Cs2MnVCl6 (Fm-3m) by DFT (PBE) → net spin moment 0.00 Bohr magnetons per atom
LiCuAl2Se4 (I-4) by r²SCAN+rVV10 → net spin moment 0.00 Bohr magnetons per atom